Al₃N₄Sc (Amm2, No. 38) (-1% biaxial strain parallel to (010)) was studied in r2SCAN, where its distance from scandium to the furthest atom in its first coordination sphere equals 2.058 Å and its strain perpendicular to the (010) plane equals 0.744 %.
rhombohedral O₃V₂ (-1% biaxial strain parallel to (101̄0)) was studied in r2SCAN (remark: doubtful; without LO-TO splitting), where its top zone-centre optical mode equals 569 cm⁻¹.
Within r2SCAN, Ag₂AuSn (I4̄m2, No. 119) is found to have a phonon resistivity ρ_ph perpendicular to c at T = 300 K of 10.59 micro-ohm cm, a phonon-limited resistivity along the c axis at 300 K of 14.65 micro-ohm cm, a total EPC strength λ of 0.353 and an electronic mean free path ℓ at 300 K of 13.41 nm.
rock salt NV (Fm3̄m, No. 225) was studied in PBEsol+SOC, where its calculated bandgap equals 0.00 eV. In the lab, it shows a band gap of 0 eV (NaCl type, a metal, no gap).